DFT results

With strained cells' stresses (PBEsol), we obtain for ErTeI [Pmmn] (temperature: 300, carriers: holes, doping: 19) a longitudinal modulus, as AMSET was given it of 30 GPa.

With strained cells' stresses (r²SCAN+rVV10), we obtain for Ba2AsI [R-3m] a longitudinal modulus, as AMSET was given it of 49 GPa.

Calculations on BeICl [P4_2/nmc] (temperature: 300, bands: hse06, carriers: holes, doping: 19) with strained cells' stresses (r²SCAN+rVV10) yield a longitudinal modulus, as AMSET was given it of 27 GPa.

Calculations on HfGeTe4 [Cmc2_1] (temperature: 600, bands: hse06, carriers: holes, doping: 19) with strained cells' stresses (r²SCAN+rVV10) yield a longitudinal modulus, as AMSET was given it of 57 GPa.

With strained cells' stresses (r²SCAN+rVV10), we obtain for Hg3AsS4Cl [P6_3mc] (temperature: 300, bands: hse06, carriers: electrons, doping: 19) a longitudinal modulus, as AMSET was given it of 59 GPa.

Calculations on MgLi6O4 [R-3m] (temperature: 300, bands: hse06, carriers: holes, doping: 19) with strained cells' stresses (r²SCAN) yield a longitudinal modulus, as AMSET was given it of 211 GPa.

Calculations on GaKSbH [P3m1] (temperature: 300, bands: hse06, carriers: electrons, doping: 19) with strained cells' stresses (r²SCAN) yield a longitudinal modulus, as AMSET was given it of 54 GPa.

Calculations on ScNaS2 [I4_1/amd] (temperature: 300, bands: hse06, carriers: holes, doping: 19) with strained cells' stresses (r²SCAN) yield a longitudinal modulus, as AMSET was given it of 120 GPa.

With strained cells' stresses (r²SCAN+rVV10), we obtain for AgLi4Cl5 [I4/mmm] (temperature: 300, carriers: electrons, doping: 19) a longitudinal modulus, as AMSET was given it of 65 GPa.

Calculations on Mg6SbPN2 [P4/mmm] (temperature: 300, carriers: holes, doping: 19) with strained cells' stresses (r²SCAN+rVV10) yield a longitudinal modulus, as AMSET was given it of 193 GPa.

Calculations on TaHS2 [P6_3/mmc] (temperature: 300, bands: hse06, carriers: holes, doping: 19) with strained cells' stresses (r²SCAN+rVV10) yield a longitudinal modulus, as AMSET was given it of 103 GPa.